We ran PBEsol on the (010) face of AuCu3Sn4 (C2/m, monoclinic) (4.2 Å film) and found that its theoretical band gap is 0.00 eV.

We ran WC on NaLiV2O6 (C2/c) (remark: doubtful: it includes the strain energy of another functional's geometry) and found that its energy of mixing from NaVO3 and LiVO3 in the C2/c structure is -5.017 meV/atom.

We ran PBEsol on ZrHfO4 (P21/m) and found that its lattice constant a is 5.783 Å, its lattice constant b is 3.445 Å, its lattice constant c is 7.355 Å, its density is 8.036 g/cm³, its mean distance to the nearest neighbour is 2.063 Å and its β of the conventional cell is 109.7 °.

We ran PBEsol on S substituting for As (SAs) in CuAu-I ordered InGaAs2 (1 in 16) (remark: doubtful: it includes the strain energy of another functional's geometry) and found that its substitution energy is -0.03 eV.

When a 2D sheet of ZrTiTe4 (P2/m, monoclinic) (1 layer) is calculated with PBE+D3(BJ), the formation energy is -0.62 eV per atom.

We ran HSE06 on the (111) face of vacancy-ordered double perovskite Cs2TeCl6 (18.1 Å film) and found that its theoretical smallest direct gap is 3.634 eV.

When a 2D sheet of CdI2-type FeI2 (4 layers) is calculated with r²SCAN (remark: not the ground state), the net magnetic moment is 1.33 μB per atom.

When Hf3GeO8 (P-43m, cubic) is calculated with PBE, the lattice constant a is 5.077 Å.

We ran rev-vdW-DF2 on WMoSe2Te2 (P3m1) and found that its theoretical widest gap near the Fermi level is 0.511 eV and its theoretical gap between filled and empty levels is 0.511 eV.

We ran r²SCAN on LuSiGeNbO8 (I-4m2, tetragonal) and found that its bulk modulus is 215 GPa.

We ran PBE0@PBE on the (10-10) face of Rb2LiRhCl6 (P-3m1, trigonal) (17.9 Å film) and found that its ionization potential is 6.79 eV.

When rock-salt BaS (Fm-3m) is calculated with LDA, the mean electron effective mass is 0.41 electron masses.